Calculations on molybdenum disilicide (110) covered by VRh₃(111) with r²SCAN+rVV10 yield a work of interfacial separation of 4.91 J/m², a closest atomic contact across the interface of 2.53 Å and a contact potential difference Φ(VRh₃) − Φ(MoSi₂) of 1.11 eV. With r²SCAN+rVV10, we obtain for copper indium sulfide (110) covered by SrAu₂O₄(110) a work of interfacial separation of 1.69 J/m², a closest atomic contact across the interface of 1.87 Å and an interface dipole potential step ΔV of -0.107 eV. With r²SCAN+rVV10, we obtain for copper gallium sulfide (110) covered by SrMg₂N₂(0001), lattice match 2 a work of interfacial separation of 1.29 J/m², a closest atomic contact across the interface of 1.84 Å and an interface dipole potential step ΔV of -2.47 eV. Calculations on CuBS₂(101) covered by Pt₃Si(110) with r²SCAN+rVV10 (remark: this method failed a lab check: work of separation) yield a work of interfacial separation of 1.72 J/m². Calculations on indium monoselenide (0001) [P6₃/mmc] covered by titanium monoselenide (101̄0) with r²SCAN+rVV10 (remark: this method failed a lab check: work of separation) yield a work of interfacial separation of 0.269 J/m². Calculations on TiGa₃(112) covered by iridium oxide (100) with r²SCAN+rVV10 yield a work of interfacial separation of 3.52 J/m², a closest atomic contact across the interface of 1.81 Å and a contact potential difference Φ(IrO₂) − Φ(TiGa₃) of 1.99 eV. With r²SCAN+rVV10, we obtain for Fm-3m AgBr(100) on Fm-3m NaBr(100) a work of interfacial separation of 0.603 J/m², a closest atomic contact across the interface of 2.87 Å and an interface dipole potential step ΔV of 0.882 eV. Calculations on a ruthenium aluminide (110)/calcium fluoride (110) (fluorite type) stack with r²SCAN+rVV10 (remark: this method failed a lab check: a work of adhesion's change between two substrates) yield a work of separation (WoS) of 0.600 J/m², a metal–substrate work of adhesion W_a (not exceeding 2σ_metal) of 0.599 J/m² and a contact angle (CA) of 141 degrees. Calculations on sodium iodide (100) covered by indium antimonide (100) with r²SCAN+rVV10 yield a work of interfacial separation of 0.395 J/m², a closest atomic contact across the interface of 3.23 Å and an interface dipole potential step ΔV of 0.746 eV. Calculations on Ba₄As₂O(101) covered by beryllium fluoride (101̄0) with r²SCAN+rVV10 yield a work of interfacial separation of 1.19 J/m², a closest atomic contact across the interface of 1.51 Å and an interface dipole potential step ΔV of 1.89 eV. Calculations on molybdenum diselenide (0001) covered by lithium iodide (100) with r²SCAN+rVV10 yield a work of interfacial separation of 0.245 J/m², a closest atomic contact across the interface of 3.84 Å and an interface dipole potential step ΔV of -0.121 eV. With r²SCAN+rVV10, we obtain for copper(110) covered by copper dialuminide (211), lattice match 4 a work of interfacial separation of 3.07 J/m², a closest atomic contact across the interface of 2.30 Å and a contact potential difference Φ(CuAl₂) − Φ(Cu) of -0.295 eV.